{"formula": "thermal-mode ALD Rh on Rh(211) (precursor: Rh(2,4-pentanedionate)(CO)₂, co-reactant: O₂)", "case": "doses: 10 Pa for 2 s then 100 Pa for 10 s, with 5 s purges, acac: acetylacetonate", "xc": "a mean-field microkinetic model on r²SCAN+rVV10//rev-vdW-DF2 (worse than guessing on published processes)", "remark": "this model missed its lab check; every site acts as a step edge in the model; the precursor already loosens a ligand as it lands; the model has no sink for the precursor's carbon, so any that stays limits growth; no sign that the precursor is stable; saturation is unsure, as dense layers rebuild the surface; the slab's lower magnetic state isn't used", "upper temperature limit of the ALD window (scanned from 50 to 400 °C) [°C]": 400}
{"formula": "thermal ALD of Ru on Ru(101̄5) using sequential pulses of Ru(acac)3, O₃ and H₂", "case": "doses: 10 Pa for 2 s then 100 Pa for 10 s then 100 Pa for 10 s, with 5 s purges, acac: acetylacetonate", "xc": "a mean-field microkinetic model on optB88-vdW//rev-vdW-DF2 (worse than guessing on published processes)", "remark": "this model missed its lab check; every site acts as a step edge in the model; the precursor already loosens a ligand as it lands; the model has no sink for the precursor's carbon, so any that stays limits growth; no sign that the precursor is stable", "upper temperature limit of the ALD window (scanned from 50 to 400 °C) [°C]": 400}
{"formula": "three-reactant thermal ALD of molybdenum on the Mo(110) facet, with a Mo(C₆H₆)₂ dose, then an O₂ dose, then a H₂ dose", "case": "doses: 10 Pa for 2 s then 100 Pa for 10 s then 100 Pa for 10 s, with 5 s purges", "xc": "a mean-field microkinetic model on RPBE//rev-vdW-DF2 (worse than guessing on published processes)", "remark": "this model missed its lab check; the model has no sink for the precursor's carbon, so any that stays limits growth; no sign that the precursor is stable; saturation is unsure, as dense layers rebuild the surface; near this end, growth that counts as self-limited may still rise with the dose", "upper temperature limit of the ALD window (scanned from 50 to 400 °C) [°C]": 150}